formula, symmetry, functional, crystal density [g/cm3], decomposition energy (negative if stable) [meV atom⁻¹], cohesive energy per atom [eV/atom], measured
CuGe2P3, Imm2, r2SCAN meta-GGA, 4.37, 5, 3.77, CuGe2P3 (phase not stated): density 4.318 g/cm³